Relaxed structures from a DFT study of a neutral Ga atom on Si's site in clean Si(001)-2×1, strained by +1.5% in its plane

They can include metastable forms and reference structures, such as a clean host or a free molecule. Learned potentials proposed many of the starting structures, and made any amorphous part.

A slab (GaH32Si223, net moment 1 μB), relaxed in r2SCAN+rVV10 with the first 64 atoms held:
256
Lattice="15.6054 0 0 0 15.6054 0 0 0 32.5" pbc="T T F"
H 1.144 1.951 6
H 2.758 1.951 6
H 5.045 1.951 6
H 6.659 1.951 6
H 8.946 1.951 6
H 10.56 1.951 6
H 12.848 1.951 6
H 14.462 1.951 6
H 1.144 5.852 6
H 2.758 5.852 6
H 5.045 5.852 6
H 6.659 5.852 6
H 8.946 5.852 6
H 10.56 5.852 6
H 12.848 5.852 6
H 14.462 5.852 6
H 1.144 9.753 6
H 2.758 9.753 6
H 5.045 9.753 6
H 6.659 9.753 6
H 8.946 9.753 6
H 10.56 9.753 6
H 12.848 9.753 6
H 14.462 9.753 6
H 1.144 13.655 6
H 2.758 13.655 6
H 5.045 13.655 6
H 6.659 13.655 6
H 8.946 13.655 6
H 10.56 13.655 6
H 12.848 13.655 6
H 14.462 13.655 6
Si 0 1.951 6.955
Si 3.901 1.951 6.955
Si 7.803 1.951 6.955
Si 11.704 1.951 6.955
Si 0 5.852 6.955
Si 3.901 5.852 6.955
Si 7.803 5.852 6.955
Si 11.704 5.852 6.955
Si 0 9.753 6.955
Si 3.901 9.753 6.955
Si 7.803 9.753 6.955
Si 11.704 9.753 6.955
Si 0 13.655 6.955
Si 3.901 13.655 6.955
Si 7.803 13.655 6.955
Si 11.704 13.655 6.955
Si 0 0 8.3
Si 3.901 0 8.3
Si 7.803 0 8.3
Si 11.704 0 8.3
Si 0 3.901 8.3
Si 3.901 3.901 8.3
Si 7.803 3.901 8.3
Si 11.704 3.901 8.3
Si 0 7.803 8.3
Si 3.901 7.803 8.3
Si 7.803 7.803 8.3
Si 11.704 7.803 8.3
Si 0 11.704 8.3
Si 3.901 11.704 8.3
Si 7.803 11.704 8.3
Si 11.704 11.704 8.3
Si 1.952 0 9.639
Si 5.853 0 9.647
Si 9.754 0 9.639
Si 13.654 0 9.647
Si 1.951 3.901 9.639
Si 5.852 3.901 9.646
Si 9.753 3.902 9.639
Si 13.654 3.901 9.646
Si 1.951 7.803 9.638
Si 5.853 7.803 9.646
Si 9.754 7.803 9.638
Si 13.654 7.803 9.646
Si 1.951 11.704 9.639
Si 5.852 11.704 9.646
Si 9.753 11.704 9.639
Si 13.654 11.704 9.646
Si 1.952 1.951 10.979
Si 5.854 1.951 10.993
Si 9.753 1.951 10.979
Si 13.652 1.951 10.993
Si 1.951 5.853 10.977
Si 5.854 5.853 10.992
Si 9.753 5.853 10.978
Si 13.653 5.853 10.992
Si 1.951 9.753 10.977
Si 5.854 9.753 10.992
Si 9.753 9.753 10.978
Si 13.653 9.753 10.992
Si 1.952 13.655 10.979
Si 5.854 13.654 10.994
Si 9.753 13.654 10.979
Si 13.652 13.655 10.993
Si 0.007 1.949 12.327
Si 3.896 1.952 12.329
Si 7.812 1.952 12.332
Si 11.693 1.953 12.332
Si 0.007 5.853 12.326
Si 3.894 5.854 12.326
Si 7.812 5.854 12.33
Si 11.694 5.854 12.33
Si 0.007 9.752 12.326
Si 3.894 9.752 12.326
Si 7.812 9.751 12.33
Si 11.694 9.752 12.33
Si 0.007 13.655 12.327
Si 3.895 13.654 12.329
Si 7.812 13.653 12.332
Si 11.693 13.653 12.332
Si 0.006 0 13.673
Si 3.888 0 13.672
Si 7.812 0 13.675
Si 11.685 0 13.674
Si 0.013 3.901 13.666
Si 3.896 3.906 13.67
Si 7.822 3.905 13.675
Si 11.692 3.905 13.677
Si 0.007 7.802 13.671
Si 3.89 7.803 13.671
Si 7.814 7.802 13.677
Si 11.686 7.803 13.675
Si 0.013 11.703 13.666
Si 3.895 11.701 13.67
Si 7.821 11.7 13.675
Si 11.691 11.701 13.677
Si 1.947 0 15.039
Si 5.849 0 14.993
Si 9.748 0 15.049
Si 13.646 0 14.99
Si 1.953 3.903 15.032
Si 5.859 3.911 14.989
Si 13.659 3.904 14.986
Si 1.948 7.803 15.036
Si 5.849 7.803 14.993
Si 13.648 7.803 14.989
Si 1.953 11.702 15.032
Si 5.859 11.695 14.989
Si 13.659 11.701 14.986
Si 9.756 3.913 15.054
Si 9.75 7.803 15.052
Si 9.756 11.692 15.054
Si 5.85 1.96 16.316
Si 13.65 1.954 16.318
Si 5.863 5.857 16.332
Si 13.652 5.852 16.321
Si 5.863 9.748 16.332
Si 13.652 9.753 16.322
Si 5.85 13.646 16.316
Si 13.65 13.651 16.318
Si 1.948 1.956 16.388
Si 9.75 1.957 16.399
Si 1.952 5.851 16.387
Si 9.755 5.862 16.421
Si 9.754 9.743 16.421
Si 1.952 9.754 16.387
Si 1.947 13.65 16.388
Si 9.75 13.649 16.399
Si 3.937 1.959 17.692
Si 7.756 1.967 17.701
Si 11.741 1.96 17.704
Si 15.563 1.955 17.693
Si 3.94 5.852 17.694
Si 7.766 5.88 17.736
Si 11.753 5.868 17.719
Si 15.569 5.856 17.693
Si 7.765 9.727 17.736
Si 11.752 9.736 17.719
Si 15.569 9.75 17.693
Si 3.94 9.753 17.694
Si 3.937 13.646 17.692
Si 7.756 13.64 17.701
Si 11.741 13.644 17.704
Si 15.563 13.65 17.693
Si 3.964 0 19.018
Si 7.741 0 19.018
Si 11.775 0 19.031
Si 15.568 0 19.027
Si 3.932 3.907 19.044
Si 15.523 3.908 19.034
Si 3.971 7.802 19.03
Si 15.598 7.803 19.04
Si 3.933 11.698 19.044
Si 15.523 11.698 19.034
Si 7.725 3.918 19.055
Si 11.738 3.913 19.053
Si 7.771 7.803 19.132
Si 11.829 7.802 19.083
Si 7.724 11.688 19.055
Si 11.738 11.692 19.053
Si 1.973 0 20.25
Si 9.751 0 20.222
Si 1.914 3.904 20.259
Si 9.726 3.888 20.279
Si 1.991 7.803 20.259
Si 1.914 11.701 20.258
Si 9.725 11.718 20.28
Ga 9.841 7.803 20.389
Si 5.853 0 20.475
Si 13.682 0 20.484
Si 5.82 3.912 20.511
Si 13.631 3.911 20.504
Si 5.839 7.803 20.498
Si 13.73 7.803 20.499
Si 5.82 11.693 20.511
Si 13.631 11.694 20.504
Si 9.749 1.919 21.525
Si 9.748 13.687 21.526
Si 1.941 1.949 21.565
Si 1.949 5.854 21.574
Si 1.949 9.752 21.574
Si 1.941 13.656 21.565
Si 9.765 5.712 21.742
Si 9.764 9.894 21.742
Si 5.814 1.943 21.868
Si 13.663 1.949 21.87
Si 5.816 5.868 21.901
Si 13.681 5.862 21.9
Si 5.816 9.737 21.901
Si 13.68 9.743 21.899
Si 5.813 13.663 21.869
Si 13.663 13.656 21.87
Si 11.576 1.871 23.031
Si 7.891 2.004 23.045
Si 7.891 13.6 23.046
Si 11.575 13.735 23.03
Si 3.762 1.844 23.108
Si 0.114 2.05 23.105
Si 0.131 5.75 23.119
Si 3.762 5.959 23.126
Si 3.762 9.647 23.126
Si 0.131 9.855 23.118
Si 0.114 13.554 23.105
Si 3.762 13.762 23.108
Si 7.85 5.887 23.159
Si 11.676 6.032 23.212
Si 11.675 9.573 23.212
Si 7.85 9.718 23.159
Si 0.993 0 23.834
Si 8.827 -0.001 23.799
Si 2.895 3.9 23.843
Si 10.837 3.981 23.793
Si 10.836 11.625 23.791
Si 2.895 11.707 23.842
Si 1.002 7.802 23.855
Si 8.657 7.802 24.226
Si 8.533 3.924 24.262
Si 8.533 11.681 24.264
Si 3.218 0 24.53
Si 11.045 0 24.465
Si 0.671 3.894 24.523
Si 3.223 7.803 24.547
Si 0.671 11.711 24.522
Si 11.037 7.803 24.655

A slab (GaH32Si223, net moment 3 μB), relaxed in r2SCAN+rVV10 with the first 64 atoms held:
256
Lattice="15.6054 0 0 0 15.6054 0 0 0 32.5" pbc="T T F"
H 1.144 1.951 6
H 2.758 1.951 6
H 5.045 1.951 6
H 6.659 1.951 6
H 8.946 1.951 6
H 10.56 1.951 6
H 12.848 1.951 6
H 14.462 1.951 6
H 1.144 5.852 6
H 2.758 5.852 6
H 5.045 5.852 6
H 6.659 5.852 6
H 8.946 5.852 6
H 10.56 5.852 6
H 12.848 5.852 6
H 14.462 5.852 6
H 1.144 9.753 6
H 2.758 9.753 6
H 5.045 9.753 6
H 6.659 9.753 6
H 8.946 9.753 6
H 10.56 9.753 6
H 12.848 9.753 6
H 14.462 9.753 6
H 1.144 13.655 6
H 2.758 13.655 6
H 5.045 13.655 6
H 6.659 13.655 6
H 8.946 13.655 6
H 10.56 13.655 6
H 12.848 13.655 6
H 14.462 13.655 6
Si 0 1.951 6.955
Si 3.901 1.951 6.955
Si 7.803 1.951 6.955
Si 11.704 1.951 6.955
Si 0 5.852 6.955
Si 3.901 5.852 6.955
Si 7.803 5.852 6.955
Si 11.704 5.852 6.955
Si 0 9.753 6.955
Si 3.901 9.753 6.955
Si 7.803 9.753 6.955
Si 11.704 9.753 6.955
Si 0 13.655 6.955
Si 3.901 13.655 6.955
Si 7.803 13.655 6.955
Si 11.704 13.655 6.955
Si 0 0 8.3
Si 3.901 0 8.3
Si 7.803 0 8.3
Si 11.704 0 8.3
Si 0 3.901 8.3
Si 3.901 3.901 8.3
Si 7.803 3.901 8.3
Si 11.704 3.901 8.3
Si 0 7.803 8.3
Si 3.901 7.803 8.3
Si 7.803 7.803 8.3
Si 11.704 7.803 8.3
Si 0 11.704 8.3
Si 3.901 11.704 8.3
Si 7.803 11.704 8.3
Si 11.704 11.704 8.3
Si 1.95 0 9.638
Si 5.853 0 9.647
Si 9.753 0 9.639
Si 13.654 0 9.647
Si 1.951 3.901 9.639
Si 5.853 3.901 9.646
Si 9.754 3.902 9.639
Si 13.654 3.902 9.646
Si 1.951 7.803 9.638
Si 5.852 7.803 9.646
Si 9.753 7.803 9.639
Si 13.654 7.803 9.646
Si 1.951 11.704 9.639
Si 5.853 11.704 9.646
Si 9.754 11.704 9.639
Si 13.654 11.704 9.646
Si 1.95 1.95 10.979
Si 5.854 1.951 10.993
Si 9.753 1.951 10.979
Si 13.652 1.951 10.993
Si 1.951 5.852 10.979
Si 5.854 5.852 10.992
Si 9.753 5.852 10.979
Si 13.653 5.852 10.992
Si 1.951 9.753 10.979
Si 5.854 9.753 10.992
Si 9.753 9.753 10.979
Si 13.653 9.753 10.992
Si 1.95 13.655 10.979
Si 5.854 13.655 10.993
Si 9.753 13.654 10.979
Si 13.652 13.654 10.993
Si 0.007 1.95 12.328
Si 3.894 1.95 12.327
Si 7.813 1.952 12.331
Si 11.694 1.952 12.331
Si 0.007 5.853 12.327
Si 3.895 5.853 12.327
Si 7.812 5.853 12.33
Si 11.694 5.854 12.331
Si 0.007 9.752 12.327
Si 3.895 9.753 12.327
Si 7.812 9.752 12.33
Si 11.694 9.752 12.331
Si 0.006 13.654 12.328
Si 3.894 13.656 12.327
Si 7.813 13.653 12.331
Si 11.694 13.654 12.331
Si 0.013 0 13.672
Si 3.895 0 13.671
Si 7.821 0 13.673
Si 11.693 0 13.674
Si 0.006 3.902 13.669
Si 3.89 3.901 13.668
Si 7.815 3.903 13.676
Si 11.685 3.904 13.675
Si 0.011 7.802 13.672
Si 3.895 7.803 13.672
Si 7.821 7.802 13.675
Si 11.693 7.803 13.677
Si 0.006 11.703 13.669
Si 3.889 11.705 13.668
Si 7.815 11.701 13.676
Si 11.685 11.702 13.675
Si 1.954 0 15.038
Si 5.859 0 14.989
Si 9.758 0 15.048
Si 13.657 0 14.991
Si 1.948 3.902 15.032
Si 5.849 3.903 14.989
Si 13.648 3.905 14.987
Si 1.953 7.803 15.036
Si 5.859 7.803 14.991
Si 13.657 7.803 14.994
Si 1.948 11.704 15.032
Si 5.849 11.703 14.989
Si 13.648 11.7 14.987
Si 9.75 3.911 15.053
Si 9.756 7.803 15.052
Si 9.749 11.695 15.053
Si 5.857 1.951 16.321
Si 13.653 1.955 16.318
Si 5.857 5.852 16.323
Si 13.646 5.851 16.326
Si 5.857 9.753 16.323
Si 13.646 9.754 16.326
Si 13.653 13.649 16.319
Si 5.857 13.654 16.321
Si 1.953 1.954 16.388
Si 9.754 1.954 16.401
Si 1.95 5.85 16.387
Si 9.752 5.86 16.418
Si 9.751 9.745 16.418
Si 1.95 9.756 16.387
Si 1.953 13.651 16.388
Si 9.754 13.651 16.4
Si 3.942 1.953 17.694
Si 7.765 1.955 17.709
Si 11.745 1.959 17.705
Si 15.568 1.957 17.691
Si 3.939 5.854 17.692
Si 7.757 5.869 17.721
Si 11.745 5.871 17.724
Si 15.566 5.851 17.692
Si 7.756 9.736 17.722
Si 11.744 9.734 17.725
Si 3.939 9.752 17.693
Si 15.566 9.756 17.692
Si 11.745 13.645 17.705
Si 15.568 13.649 17.691
Si 3.942 13.652 17.694
Si 7.765 13.651 17.709
Si 3.936 0 19.031
Si 7.735 0 19.049
Si 11.752 -0.001 19.035
Si 15.538 0 19.021
Si 3.982 3.906 19.034
Si 15.574 3.904 19.041
Si 3.914 7.803 19.036
Si 15.54 7.803 19.027
Si 3.982 11.701 19.035
Si 15.574 11.702 19.041
Si 7.767 3.909 19.052
Si 11.776 3.911 19.053
Si 7.694 7.803 19.088
Si 11.749 7.802 19.098
Si 7.767 11.696 19.052
Si 11.775 11.693 19.054
Si 1.924 0.001 20.252
Si 1.985 3.903 20.258
Si 9.775 3.876 20.282
Si 1.915 7.803 20.255
Si 1.985 11.704 20.259
Si 9.774 11.724 20.284
Si 9.75 15.603 20.265
Ga 9.706 7.799 20.369
Si 5.82 0 20.492
Si 13.648 0 20.48
Si 5.873 3.905 20.504
Si 13.685 3.904 20.502
Si 5.783 7.803 20.494
Si 13.662 7.803 20.485
Si 5.873 11.701 20.505
Si 13.684 11.702 20.503
Si 1.955 1.949 21.567
Si 9.747 1.93 21.563
Si 1.95 5.854 21.57
Si 1.95 9.752 21.57
Si 1.954 13.657 21.567
Si 9.745 13.671 21.565
Si 9.736 5.734 21.69
Si 9.736 9.862 21.689
Si 5.837 1.948 21.879
Si 13.69 1.942 21.874
Si 5.819 5.861 21.89
Si 13.695 5.863 21.881
Si 5.819 9.746 21.891
Si 13.695 9.743 21.882
Si 5.837 13.658 21.88
Si 13.69 13.664 21.874
Si 0.136 1.842 23.111
Si 7.911 1.857 23.066
Si 11.617 1.985 23.063
Si 3.779 2.052 23.108
Si 3.766 5.75 23.116
Si 11.653 5.825 23.122
Si 0.136 5.959 23.12
Si 0.136 9.647 23.12
Si 11.652 9.784 23.123
Si 3.766 9.857 23.116
Si 3.779 13.555 23.109
Si 11.616 13.625 23.064
Si 0.136 13.763 23.112
Si 7.91 13.753 23.071
Si 7.846 5.993 23.165
Si 7.847 9.619 23.163
Si 2.902 0.001 23.839
Si 10.661 0.003 23.812
Si 1.003 3.899 23.839
Si 8.634 3.94 23.822
Si 2.894 7.804 23.848
Si 10.659 7.805 23.818
Si 1.003 11.706 23.84
Si 8.629 11.672 23.832
Si 10.935 3.902 24.25
Si 10.933 11.707 24.248
Si 0.678 0 24.537
Si 8.445 0.004 24.51
Si 3.224 3.897 24.524
Si 0.672 7.803 24.543
Si 3.225 11.71 24.525
Si 8.452 7.805 24.584

A slab (GaH32Si223, net moment 1 μB), relaxed in r2SCAN+rVV10 with the first 64 atoms held:
256
Lattice="15.6054 0 0 0 15.6054 0 0 0 32.5" pbc="T T F"
H 1.144 1.951 6
H 2.758 1.951 6
H 5.045 1.951 6
H 6.659 1.951 6
H 8.946 1.951 6
H 10.56 1.951 6
H 12.848 1.951 6
H 14.462 1.951 6
H 1.144 5.852 6
H 2.758 5.852 6
H 5.045 5.852 6
H 6.659 5.852 6
H 8.946 5.852 6
H 10.56 5.852 6
H 12.848 5.852 6
H 14.462 5.852 6
H 1.144 9.753 6
H 2.758 9.753 6
H 5.045 9.753 6
H 6.659 9.753 6
H 8.946 9.753 6
H 10.56 9.753 6
H 12.848 9.753 6
H 14.462 9.753 6
H 1.144 13.655 6
H 2.758 13.655 6
H 5.045 13.655 6
H 6.659 13.655 6
H 8.946 13.655 6
H 10.56 13.655 6
H 12.848 13.655 6
H 14.462 13.655 6
Si 0 1.951 6.955
Si 3.901 1.951 6.955
Si 7.803 1.951 6.955
Si 11.704 1.951 6.955
Si 0 5.852 6.955
Si 3.901 5.852 6.955
Si 7.803 5.852 6.955
Si 11.704 5.852 6.955
Si 0 9.753 6.955
Si 3.901 9.753 6.955
Si 7.803 9.753 6.955
Si 11.704 9.753 6.955
Si 0 13.655 6.955
Si 3.901 13.655 6.955
Si 7.803 13.655 6.955
Si 11.704 13.655 6.955
Si 0 0 8.3
Si 3.901 0 8.3
Si 7.803 0 8.3
Si 11.704 0 8.3
Si 0 3.901 8.3
Si 3.901 3.901 8.3
Si 7.803 3.901 8.3
Si 11.704 3.901 8.3
Si 0 7.803 8.3
Si 3.901 7.803 8.3
Si 7.803 7.803 8.3
Si 11.704 7.803 8.3
Si 0 11.704 8.3
Si 3.901 11.704 8.3
Si 7.803 11.704 8.3
Si 11.704 11.704 8.3
Si 5.853 0.001 9.647
Si 9.753 0.001 9.64
Si 1.95 3.901 9.639
Si 5.852 3.902 9.647
Si 9.753 3.902 9.64
Si 13.655 3.901 9.646
Si 1.95 7.803 9.639
Si 5.852 7.802 9.647
Si 9.754 7.802 9.64
Si 13.655 7.803 9.646
Si 1.949 11.706 9.637
Si 5.852 11.704 9.647
Si 9.753 11.704 9.639
Si 13.656 11.706 9.644
Si 1.95 15.604 9.637
Si 13.656 15.603 9.644
Si 1.949 1.948 10.976
Si 13.657 1.947 10.988
Si 5.854 1.951 10.994
Si 9.752 1.951 10.98
Si 1.952 5.852 10.98
Si 5.854 5.852 10.995
Si 9.752 5.852 10.981
Si 13.654 5.852 10.993
Si 1.948 9.756 10.976
Si 5.854 9.753 10.994
Si 9.752 9.753 10.98
Si 13.656 9.757 10.988
Si 1.951 13.655 10.98
Si 5.853 13.655 10.994
Si 9.752 13.655 10.98
Si 13.653 13.655 10.993
Si 0.008 1.949 12.328
Si 3.89 1.948 12.324
Si 11.7 1.948 12.323
Si 7.811 1.956 12.335
Si 0.007 5.852 12.33
Si 3.894 5.852 12.331
Si 7.812 5.852 12.335
Si 11.696 5.852 12.33
Si 7.811 9.747 12.335
Si 0.007 9.753 12.328
Si 3.89 9.757 12.323
Si 11.7 9.757 12.322
Si 0.007 13.655 12.33
Si 3.894 13.654 12.331
Si 7.811 13.655 12.332
Si 11.694 13.654 12.331
Si 0.007 0 13.675
Si 3.887 0.001 13.672
Si 7.81 0.002 13.676
Si 11.684 0.001 13.672
Si 0.016 3.899 13.672
Si 3.893 3.895 13.667
Si 7.819 3.904 13.684
Si 11.696 3.893 13.666
Si 0.008 7.803 13.674
Si 3.887 7.811 13.666
Si 7.813 7.799 13.685
Si 11.689 7.811 13.664
Si 0.015 11.704 13.672
Si 3.895 11.703 13.674
Si 7.818 11.702 13.674
Si 11.692 11.703 13.674
Si 1.947 0.001 15.042
Si 5.846 0.004 14.995
Si 9.747 0.005 15.048
Si 13.645 0.001 14.99
Si 1.956 3.903 15.04
Si 5.847 3.912 14.989
Si 9.771 3.912 15.042
Si 13.659 3.903 14.987
Si 1.949 7.8 15.037
Si 5.838 7.794 14.991
Si 9.764 7.792 15.042
Si 13.645 7.801 14.988
Si 1.955 11.702 15.042
Si 5.859 11.699 14.995
Si 9.755 11.699 15.048
Si 13.658 11.703 14.989
Si 5.854 1.959 16.322
Si 13.65 1.953 16.322
Si 5.838 5.853 16.32
Si 13.664 5.852 16.326
Si 5.859 9.746 16.327
Si 13.652 9.753 16.323
Si 5.852 13.654 16.321
Si 13.652 13.655 16.321
Si 1.952 1.952 16.395
Si 9.743 1.959 16.4
Si 1.948 5.853 16.399
Si 9.774 5.852 16.395
Si 1.954 9.749 16.393
Si 9.746 9.745 16.401
Si 1.952 13.654 16.396
Si 9.748 13.654 16.399
Si 7.757 1.946 17.72
Si 3.943 1.955 17.702
Si 11.736 1.956 17.703
Si 15.564 1.952 17.697
Si 3.937 5.853 17.686
Ga 7.775 5.859 17.719
Si 11.75 5.852 17.688
Si 15.57 5.856 17.696
Si 3.944 9.748 17.701
Si 15.568 9.746 17.696
Si 7.765 9.756 17.727
Si 11.738 9.752 17.703
Si 3.942 13.652 17.704
Si 7.759 13.654 17.71
Si 11.739 13.653 17.704
Si 15.564 13.653 17.7
Si 3.98 0.001 19.04
Si 11.78 0.003 19.041
Si 15.574 0.001 19.042
Si 3.935 3.909 19.044
Si 15.528 3.905 19.035
Si 3.991 7.797 19.042
Si 11.785 7.799 19.042
Si 15.578 7.801 19.05
Si 3.931 11.698 19.044
Si 7.715 11.711 19.048
Si 15.529 11.696 19.033
Si 7.755 15.601 19.045
Si 7.705 3.874 19.066
Si 11.729 3.906 19.05
Si 7.767 7.83 19.082
Si 11.735 11.704 19.052
Si 1.982 0 20.264
Si 9.774 0.01 20.259
Si 1.919 3.903 20.26
Si 9.706 3.904 20.272
Si 1.992 7.804 20.264
Si 9.793 7.835 20.275
Si 1.917 11.7 20.263
Si 9.716 11.708 20.274
Si 5.869 0 20.515
Si 13.681 0 20.498
Si 5.818 3.891 20.516
Si 13.63 3.91 20.494
Si 5.879 7.821 20.522
Si 13.683 7.801 20.505
Si 5.814 11.695 20.512
Si 13.634 11.688 20.497
Si 9.746 1.944 21.592
Si 1.95 1.953 21.575
Si 1.95 5.852 21.577
Si 9.753 5.867 21.574
Si 1.952 9.753 21.582
Si 9.773 9.775 21.611
Si 1.946 13.652 21.572
Si 9.734 13.679 21.576
Si 5.809 1.952 21.907
Si 13.691 1.958 21.877
Si 5.839 5.855 21.896
Si 13.662 5.851 21.898
Si 13.668 9.747 21.903
Si 5.826 9.753 21.92
Si 5.818 13.646 21.897
Si 13.689 13.643 21.871
Si 3.759 1.84 23.136
Si 11.634 1.922 23.093
Si 0.131 2.058 23.12
Si 7.881 2.071 23.11
Si 0.122 5.749 23.117
Si 7.912 5.769 23.109
Si 3.775 5.95 23.123
Si 11.592 5.96 23.113
Si 3.767 9.653 23.143
Si 7.908 9.84 23.122
Si 0.125 9.854 23.122
Si 0.126 13.543 23.117
Si 7.883 13.531 23.109
Si 11.62 13.65 23.062
Si 3.758 13.746 23.126
Si 11.621 9.626 23.157
Si 0.987 15.601 23.847
Si 2.89 3.9 23.854
Si 10.695 3.933 23.851
Si 0.996 7.799 23.853
Si 8.804 7.803 23.857
Si 10.705 11.637 23.863
Si 2.876 11.697 23.866
Si 8.624 15.602 23.874
Si 10.915 15.585 24.196
Si 0.663 3.905 24.541
Si 8.465 3.915 24.51
Si 3.218 7.794 24.542
Si 0.648 11.701 24.548
Si 8.463 11.691 24.525
Si 3.206 15.594 24.543
Si 11.039 7.783 24.555
